Simulation summary

Al4SnS4 in Pa-3, #205
functional: r²SCAN
remark: without LO-TO splitting
highest-frequency Γ mode without LO–TO splitting: 457 cm^-1